## Si3Ge (P-4m2) doped with arsenic to 1.9×10²⁰ cm⁻³ (0.521% of the silicon sites), ordered alloy, periodic array of neutral dopants, site beside 2 Si and 2 Ge, at the undoped r2SCAN lattice, site symmetry mm2, no spin-orbit coupling
r²SCAN results
remark: not checked against measurements; another form is close in energy, and other methods may prefer it
VBM shift upon doping, with host-core alignment: -0.010 eV
fraction of spectral weight preserved at the valence band edge: 99 %
As contribution to the valence band maximum: 0.3 %
doping-induced conduction band edge shift (aligned at the host cores): -0.018 eV
unfolded spectral weight of the conduction band minimum: 100 %
As contribution to the conduction band minimum: 0.6 %

## F-43m 3C-SiC with O impurities filling 3.12% of the C sites (N_O = 1.5×10²¹ cm⁻³), periodic array of neutral dopants, at the undoped r2SCAN lattice, site symmetry 3m, no spin-orbit coupling
LAK on r2SCAN geometries results
remark: not checked against measurements; another form is close in energy, and other methods may prefer it
VBM shift upon doping, with host-core alignment: -0.126 eV
fraction of spectral weight preserved at the valence band edge: 95 %
O contribution to the valence band maximum: 0.9 %
doping-induced conduction band edge shift (aligned at the host cores): -0.176 eV
unfolded spectral weight of the conduction band minimum: 96 %
O contribution to the conduction band minimum: 1.5 %

## cubic ZnS (F-43m) with I on 3.12% of the S sites (8.0×10²⁰ cm⁻³), periodic array of neutral dopants, at the undoped r2SCAN lattice, no spin-orbit coupling
HSE06 on r2SCAN geometries results
remark: not checked against measurements
VBM shift upon doping, with host-core alignment: -0.029 eV
fraction of spectral weight preserved at the valence band edge: 98 %
I contribution to the valence band maximum: 2.6 %
doping-induced conduction band edge shift (aligned at the host cores): -0.120 eV
unfolded spectral weight of the conduction band minimum: 94 %
I contribution to the conduction band minimum: 0.7 %

## Te-doped BAs (F-43m, 6.25% of As sites substituted, 2.3×10²¹ cm⁻³), periodic array of neutral dopants, at the undoped r2SCAN lattice, no spin-orbit coupling
LAK on r2SCAN geometries results
remark: not checked against measurements
VBM shift upon doping, with host-core alignment: -0.101 eV
fraction of spectral weight preserved at the valence band edge: 99 %
Te contribution to the valence band maximum: 4.2 %
doping-induced conduction band edge shift (aligned at the host cores): -0.180 eV
unfolded spectral weight of the conduction band minimum: 99 %
Te contribution to the conduction band minimum: 10 %